non-crystalline Al2O3 carrying 7.2 OH per nm² of surface, F atom (bonded to Mo; accepting an H bond from O; F-Mo 1.95 Å) of intact adsorbed MoF6, coverage 0.90 per nm²
functional: r²SCAN ΔSCF on r²SCAN+rVV10 geometries
remark: not checked against measurements; one small patch, and a learned potential made the glass; the surface is metastable, as it has a lower form; includes a rearrangement of the slab; at best metastable, as a reacted form is lower; a bond of the surface opens
E_B(F 1s) − E_B(F 1s, F bonded to Mo in MoF6 gas): -3.59 eV
initial-state term of ΔE_B(F 1s) relative to F attached to Mo in MoF6 gas: -2.66 eV
F 1s BE shift due to final-state effects, referenced to F bound to Mo in MoF6 vapor: -0.93 eV

hydroxylated (-111) surface of monoclinic HfO2 with 2.3 terminal and 2.3 bridging OH groups per nm², F atom (bonded to C; one of 3 alike) of intact adsorbed CF3COOH, coverage 0.76 per nm²
functional: PBEsol ΔSCF on r²SCAN+rVV10 geometries
remark: not checked against measurements; at best metastable, as a reacted form is lower; a bond of the surface opens
E_B(F 1s) − E_B(F 1s, F bonded to C in CF3COOH gas): -1.89 eV